## Sn3PdLa3Ge2 (P-62m), (10-10) surface, film thickness 13.2 Å
PET-MAD-S 1.6 (machine-learned potential) results
E_surf: 0.73 J/m2

## Cu3AuPd2 (P4/mmm), (110) surface, film thickness 6.4 Å
PET-OMAD-S (machine-learned potential) results
E_surf: 1.46 J/m2